Crystal; Space group; Theory; Reflectance (450 nm) [%]; Reflectance (550 nm) [%]; Reflectance (633 nm) [%]; Reflectance (650 nm) [%]
tin bismuth phosphide SnBiP2; R-3m; r²SCAN; 82; 78; 77; 76
CuSi3P4; Fmm2; r²SCAN; 38; 34; 29; 27
intermetallic Ca2Rh3PtSn4; P-4m2; r²SCAN; 44; 52; 60; 62
rubidium lead molybdenum oxide RbPbMoO5; C2/c; r²SCAN; 13; 9; 35; 37
ordered W0.5Mo0.5C; Pmm2; r²SCAN; 51; 47; 45; 45
In2Pd2HfScLi2; P-4m2; r²SCAN; 49; 45; 52; 52
ordered Ba1.5Sr1.5Ag2; Amm2; r²SCAN; 50; 55; 63; 64
La8RuZn2; C2/m; r²SCAN; 60; 64; 64; 64
Sr10Al4Si6O; Immm; r²SCAN; 39; 41; 41; 40
Co2ScSiB; I4mm; r²SCAN; 40; 47; 56; 56
intermetallic NdCuGa3; I4mm; r²SCAN; 58; 59; 60; 58
intermetallic MgPtZn4; P6/mmm; r²SCAN; 63; 66; 71; 70
intermetallic Ac4RhIr2; C2/m; r²SCAN; 45; 46; 45; 45
ZnAl5; P4/mmm; r²SCAN; 89; 88; 83; 80
niobium tungsten antimonide Nb14WSb; Cmmm; r²SCAN; 54; 57; 61; 62
Mg2ZrRh; P4mm; r²SCAN; 53; 42; 55; 55
intermetallic TiNiGa; P-62m; r²SCAN; 55; 55; 59; 59
intermetallic CaAg6Au6; Immm; r²SCAN; 50; 73; 81; 81
lanthanum palladium indium phosphide La2Pd4InP3; P-4m2; r²SCAN; 42; 46; 43; 43
intermetallic Sc3Ni; Pnma; r²SCAN; 49; 51; 54; 54
hafnium zinc nitride Hf3Zn3N; Fd-3m; r²SCAN; 44; 49; 53; 53
tantalum niobium germanide Ta4NbGe3; I4/mcm; r²SCAN; 52; 52; 55; 55
CaCrIn5; P4/mmm; r²SCAN; 68; 68; 68; 68
Hf2ZrTaN; P4/mmm; r²SCAN; 49; 55; 55; 56